Compound & Space group & System & Method & Remark & Result \\
\hline
elemental tantalum (Ta) & #229 & free-standing 0.5 nm thick (100) film, 3-monolayer film, J ∥ [001], 300 K & r2SCAN & not checked against measurements & G_ball/W 7.06 G₀/nm; conductance per unit cross-section in the ballistic limit 1.10 ×10¹⁵ S/m²; ballistic conductance per unit area normalised by its bulk value 0.626; bulk-normalized conductivity (CRTA, same τ as bulk) 0.590 \\
near-interface oxygen vacancy in a-Al2O3/a-InGaZnO4 & - & 2.0 Å into the amorphous Al2O3 from interface 2, total charge +2, reaction: H in the O vacancy + H on a nearby anion → the vacancy + H2 & HISS & one path at one site in one model; may include a change elsewhere in the stack; the reactants have a lower arrangement; not checked against measurements & forward activation energy 0.39 eV; ΔE = E_final − E_initial -0.45 eV \\
tetragonal (P42/nmc) ZrO2 & - & clamped to the polar phase's (101) plane at +3% biaxial strain, in its own lowest orientation & LDA & not checked against measurements; the tetragonal cell is distorted, and is tetragonal only on average & mean electronic dielectric constant 5.48 \\
argon–antimony neutral-atom pair in isolation & - & lowest electronic state found, relative to the separated-atom limit & scalar-relativistic PBE0 & not checked against measurements & interatomic potential at 2 Å 4.556 eV; interatomic potential at 2.2 Å 2.729 eV; interatomic potential at 2.4 Å 1.927 eV; interatomic potential at 2.6 Å 1.133 eV; interatomic potential at 2.8 Å 0.632 eV; interatomic potential at 3 Å 0.347 eV \\
*HfCl4 + *H → *HfCl3 + *HCl over Si-terminated HfSi(210) (cell axes b < c < a) & - & - & harmonic transition-state theory on RPBE//rev-vdW-DF2 & a reactant or product has no intact minimum & log10 of the site-normalized forward rate constant in s⁻¹ at unit coverages, 200 °C -5.6; log10 of the site-normalized forward rate constant in s⁻¹ at unit coverages, 300 °C -2.1; log10 of the site-normalized forward rate constant in s⁻¹ at unit coverages, 400 °C 0.3 \\
InGaZnO4 (amorphous, low density, 5.24 g/cm³) & - & O atom (bonded to 1 In, 1 Ga and 1 Zn; 3.12 Å from the defect) at an O vacancy holding one H (charge +1; as H on metal; the missing O was bonded to 2 Ga and 1 Zn; nearest metals Ga at 1.8 Å, Ga at 1.9 Å, Zn at 2.6 Å, Zn at 3.0 Å and Zn at 3.2 Å) & r2SCAN & such values missed their lab check; a learned potential made the glass & nuclear quadrupole coupling constant C_Q of ¹⁷O 5.22 MHz; η (EFG) 0.16 \\
a-InZnO (In:Zn = 1:2) & - & O atom (neighbours Zn at 1.92 Å (which has 4 O), Zn at 1.99 Å (4 O), Zn at 2.11 Å (4 O), In at 2.12 Å (4 O); 2.94 Å from the defect) at an O vacancy (charge +1; the missing O was bonded to 1 In and 3 Zn; nearest metals In at 2.2 Å, Zn at 2.4 Å, Zn at 2.5 Å, Zn at 2.6 Å and Zn at 3.3 Å) & r2SCAN & a learned potential made the glass; the structure isn't a minimum in HSE06; it may ionize in a larger cell; this form is never the stable one in HSE06 & l = 0 component of the spin population in the atom's PAW augmentation sphere 0.007 electrons; on-site p spin magnetisation within the PAW radius 0.074 electrons \\
neon–cadmium neutral-atom pair in isolation & - & for the lowest-energy unrestricted determinant found & scalar-relativistic r2SCAN & - & net number of unpaired spins at a separation of 1.1 Å 0.00; net number of unpaired spins at a separation of 1.2 Å 0.00; net number of unpaired spins at a separation of 1.3 Å 0.00; net number of unpaired spins at a separation of 1.4 Å 0.00; net number of unpaired spins at a separation of 1.5 Å 0.00; net number of unpaired spins at a separation of 1.6 Å 0.00 \\
Ga4Ca & #139 & r2SCAN-relaxed structure & LAK & - & v_F (Fermi-surface average) 11.3 ×10⁵ m/s \\
amorphous SiO2 with 4.1 OH per 100 Å² of surface & - & reaction O-H* + Ru(EtCp)(dmpd) → O-Ru(EtCp)* + Hdmpd (Ru(EtCp)(dmpd) = (2,4-dimethylpentadienyl)(ethylcyclopentadienyl)ruthenium) at a full inhibitor layer of (dimethylamino)trimethylsilane (bound by SiMe3(NMe2) + H* → SiC3H9* + C2H7N; 2.8 per nm²), less one molecule per cell,, supercell area 1.45 nm², p_gas = 10 Pa & transition-state theory on optB88-vdW//r2SCAN+rVV10 & not checked against measurements; one patch of a glass that a learned potential made; the slab has a lower form; with estimated vibrations & Arrhenius activation energy of the gaseous product's desorption step, 250 °C 1.22 eV; 250 °C desorption rate constant of the gaseous product, as log10(k/s⁻¹) 7.9 \\
substitutional P on Al sites at the Σ3 (111)[1-10] STGB in CsCl-structured RuAl & - & boundary loaded with 6.49 solute atoms per nm² & r2SCAN & - & minimum P-Ru internuclear distance 2.32 Å; phosphorus solute charge by Bader partitioning -0.27 e; expansion normal to the boundary relative to the clean boundary 0.04 Å \\
cerium-doped tetragonal-phase Hf0.5Zr0.5O2 (P42/nmc), doping level 12.5% of cation sites & - & in-plane cell vectors of the polar phase's (111) plane scaled by +2% biaxial strain, own orientation of lowest energy, one special quasi-random Hf14Zr14Ce4O64 cell & r2SCAN+rVV10 & not checked against measurements; the tetragonal cell is distorted, and is tetragonal only on average & pseudocubic short-axis length 5.139 Å; intermediate pseudocubic lattice parameter 5.157 Å; max(a_pc, b_pc, c_pc) 5.259 Å \\
Ti at the Σ7 (321)[-111] symmetric tilt grain boundary in fcc Cu & - & most stable site, one solute atom per 0.96 nm² & r2SCAN & - & d_min(Ti-Cu) at the Ti solute 2.52 Å; atoms-in-molecules (AIM) charge of the Ti solute atom 1.43 e; Hirshfeld-partitioned magnetic moment of solute Ti 0.00 Bohr magnetons; atomic volume of the Ti solute (Voronoi) 13.9 Å^3 \\
lutetium-doped tetragonal ZrO2 (space group P42/nmc) with Lu on 18.8% of its cation sites and compensating vacancies on 4.69% of its O sites & - & σ = 0, single SQS configuration, Zr26Lu6O61 & r2SCAN+rVV10 & this method missed its lab check; nearer to cubic than to tetragonal & one third of the trace of the static dielectric tensor at fixed strain 35.0; lowest principal static dielectric constant at constant strain 27.1; intermediate principal clamped static permittivity ε^S 34.5; highest principal static k value at fixed strain 43.3 \\
bond scission of adsorbed CH3CHI that gives CH2CHI* and H* on ruthenium (0001) & - & - & RPBE//rev-vdW-DF2 & a reactant or product has no intact minimum; further bonds break past the saddle; the top lies below the separated reactants or products & forward activation barrier from the adsorbed reactant -0.11 eV \\
Mo(110) surface with a 1/2 ML (2×1) oxygen overlayer in threefold sites & - & Hf atom (bonded to 4 F, and to 2 O of the surface) of intact adsorbed HfF4, adsorbate coverage of 0.89 per nm² & r2SCAN ΔSCF on r2SCAN+rVV10 geometries & its lab check passed, but had no case like this; its calibration, in a metal, may not carry over; less sure for a transition metal in a compound & Hf 4f7/2 binding energy (referenced to the Fermi level, calibrated to one measured line) 17.10 eV \\